Calculated properties

Q: What does HSE06 give for BiIn<sub>9</sub>Ni<sub>5</sub> in P31m?
A: The density of states within about 0.4 eV of the Fermi level is 0.316 states/eV per atom.

Task: estimate the LDA result for Ba2SrRu3O9 in R-3m (at 3 GPa).
Answer: density of states within about 0.4 eV of the Fermi level 0.590 states/eV per atom

Task: estimate the HSE06 result for Pt16BiSb in C2/m.
Answer: density of states within about 0.4 eV of the Fermi level 0.736 states/eV per atom

Q: What does PBEsol give for AlPu<sub>3</sub> in P4mm (+3.6% biaxial strain in the (001) plane)?
A: The density of states within about 0.4 eV of the Fermi level is 2.638 states/eV per atom, the largest spin moment on one atom is 3.726 μB, the energy relative to the unstrained cell is 13.87 meV/atom and the mean in-plane stress, positive in tension is 2.797 GPa.

Q: What does BEEF-vdW give for SrCaSe4 in P4/mmm?
A: The density of states within about 0.4 eV of the Fermi level is 0.371 states/eV per atom.

Q: What does r2SCAN+D3(BJ) give for SSe<sub>7</sub>Sn<sub>2</sub>V<sub>2</sub> in P3m1?
A: The density of states within about 0.4 eV of the Fermi level is 0.391 states/eV per atom, the spin polarisation near the Fermi level is 30.19 % and the largest spin moment on one atom is 1.553 μB.

Q: What does BEEF-vdW give for Sc8Ru2ZnCu in I4/mmm?
A: The density of states within about 0.4 eV of the Fermi level is 1.080 states/eV per atom.

Q: What does r2SCAN give for Au<sub>9</sub>MnTa<sub>2</sub> in P4/mmm?
A: The density of states within about 0.4 eV of the Fermi level is 0.802 states/eV per atom, the spin polarisation near the Fermi level is -5.23 % and the largest spin moment on one atom is 4.577 μB.

Q: What does PBEsol give for Cd<sub>3</sub>SeTe<sub>2</sub> in Immm?
A: The density of states within about 0.4 eV of the Fermi level is 0.368 states/eV per atom.

Q: What does rev-vdW-DF2 give for SSe<sub>3</sub>V<sub>2</sub> in Pmm2 (on the lattice of Mo2SSe3)?
A: The density of states within about 0.4 eV of the Fermi level is 0.450 states/eV per atom, the spin polarisation near the Fermi level is -17.28 % and the largest spin moment on one atom is 0.930 μB.

Q: What does PBEsol give for Co<sub>9</sub>FePt<sub>2</sub> in P3m1?
A: The density of states within about 0.4 eV of the Fermi level is 0.990 states/eV per atom, the spin polarisation near the Fermi level is -50.10 % and the largest spin moment on one atom is 2.638 μB.

Task: estimate the r2SCAN result for Bi<sub>3</sub>La<sub>6</sub>PSe<sub>2</sub> in C2/m.
Answer: density of states within about 0.4 eV of the Fermi level 0.377 states/eV per atom

Task: estimate the MS1 result for Ti2TaNbCo12 in P4/mmm (+0.8% uniaxial strain along [100]).
Answer: density of states within about 0.4 eV of the Fermi level 0.639 states/eV per atom

Task: estimate the HSE06 result for BiTiZr<sub>6</sub> in P-3.
Answer: density of states within about 0.4 eV of the Fermi level 1.026 states/eV per atom

Task: estimate the PBEsol result for Fe<sub>5</sub>SiSn<sub>2</sub> in Cmmm (+3% uniaxial strain along [010]) (remark: not the ground state).
Answer: density of states within about 0.4 eV of the Fermi level 1.037 states/eV per atom, spin polarisation near the Fermi level 9.94 %, largest spin moment on one atom 2.511 μB, energy relative to the unstrained cell 3.413 meV/atom and uniaxial stress, positive in tension 3.035 GPa

Q: What does AM05 give for C<sub>4</sub>In<sub>8</sub>S<sub>2</sub>SeTe in Imm2?
A: The density of states within about 0.4 eV of the Fermi level is 0.259 states/eV per atom.

Q: What does optB88-vdW give for Co<sub>7</sub>Nb<sub>6</sub> mu phase?
A: The density of states within about 0.4 eV of the Fermi level is 1.404 states/eV per atom, the spin polarisation near the Fermi level is -2.94 % and the largest spin moment on one atom is 0.791 μB.

Q: What does SCAN give for NbS<sub>8</sub>Ti<sub>7</sub> in P-6m2?
A: The density of states within about 0.4 eV of the Fermi level is 0.370 states/eV per atom.

Task: estimate the PBEsol result for Co<sub>5</sub>Ga<sub>6</sub>Mn in Cmmm (on the lattice of MnCo5Al6).
Answer: density of states within about 0.4 eV of the Fermi level 0.630 states/eV per atom, spin polarisation near the Fermi level -29.41 % and largest spin moment on one atom 1.354 μB

Q: What does PBEsol give for NiV<sub>11</sub> in Immm?
A: The density of states within about 0.4 eV of the Fermi level is 1.229 states/eV per atom, the shear modulus (Hill average) is 47.56 GPa, the Young's modulus (Hill average) is 132.3 GPa, the Poisson's ratio (Hill average) is 0.391, the longitudinal speed of sound in a polycrystal is 6.258 km/s and the transverse speed of sound in a polycrystal is 2.652 km/s.

Task: estimate the PBEsol result for Ge<sub>3</sub>SiTa<sub>4</sub>Zr<sub>4</sub> in Pm (on the lattice of Zr4Mo4SiGe3).
Answer: density of states within about 0.4 eV of the Fermi level 0.538 states/eV per atom, shear modulus (Hill average) 105.8 GPa, Young's modulus (Hill average) 272.3 GPa, Poisson's ratio (Hill average) 0.286, longitudinal speed of sound in a polycrystal 5.690 km/s and transverse speed of sound in a polycrystal 3.114 km/s

Q: What does PBEsol give for Al<sub>7</sub>Co<sub>2</sub>Ni<sub>3</sub>Pt<sub>2</sub> in P4/mmm (-1% biaxial strain in the (001) plane)?
A: The density of states within about 0.4 eV of the Fermi level is 0.434 states/eV per atom, the energy relative to the unstrained cell is 0.587 meV/atom and the mean in-plane stress, positive in tension is -1.186 GPa.

Q: What does r2SCAN+rVV10 give for Co<sub>2</sub>Ir in P-3m1 (+0.8% biaxial strain in the (0001) plane)?
A: The density of states within about 0.4 eV of the Fermi level is 1.114 states/eV per atom and the largest spin moment on one atom is 1.921 μB.

Q: What does LDA give for Ba3Bi2O7 in I4/mmm?
A: The density of states within about 0.4 eV of the Fermi level is 0.142 states/eV per atom.